Compound  Case  Method  Remark  Energy of the final state relative to the neutral site alone and H2O in the gas [eV]
normal As–As bond in the vicinity of the In0.5Ga0.5As(001)/Al2O3 interface (In0.5Ga0.5As with As termination)  1.2 Å into the In0.5Ga0.5As from interface 2, the lower As-terminated (001) face of In0.5Ga0.5As against Al2O3, total charge 0, reaction: As-As + H2O → As-OH + H-As  DFT (r2SCAN)  one path at one site in one model; an end point may not be fully relaxed; not checked against measurements  0.37